Zr$_{2}$ScN$_{3}$ in Immm | PET-OMat-S (machine-learned potential) | G$_{Hill}$ 150.1 GPa | VRH-averaged elastic modulus E 367.5 GPa | frequency of the highest optical mode at Γ in the computed cell 506.2 cm-1 | ΔH$_{mix}$ relative to ZrN (Fm-3m) and ScN (Fm-3m) -34.16 meV per atom | ν$_{VRH}$ 0.225 | polycrystalline P-wave velocity 8.216 km/s
(110) KHg$_{2}$ surface in Imma, 8.6 Å slab | LDA (remark: doubtful: it includes the strain energy of another functional's geometry) | surface formation energy 0.41 J m⁻²
MgHg4Te5 in I-4m2, (100) surface, 6.9 Å film | PBEsol | computed VBM–CBM gap 0.75 eV
BiSb$_{3}$Te$_{6}$ in Pm, two-dimensional crystal, layer number N = 1 | PBEsol+D3 | electron affinity 4.27 eV